Calculated properties

According to r2SCAN molecular dynamics, one impact of a neutral 5 eV H atom on clean Si(100) (p(2×2), buckled dimers) (θ = 0° from the surface normal, impact parameter b = 1.79 Å (Si, top layer) and 0.84 Å (Si, depth 1.4 Å), T_slab = 0 K, depth = 0 at the topmost host atom, negative above) (remark: the total energy wasn't well conserved; one trajectory, not a mean) has a ΔPE at 11.8 fs of -0.40 eV, a ΔPE at 13.8 fs of -1.09 eV, a ΔPE at 29.5 fs of 4.50 eV, a ΔPE at 31.3 fs of 0.06 eV, a ΔPE at 54 fs of 0.43 eV and a ΔPE at 78 fs of 1.06 eV.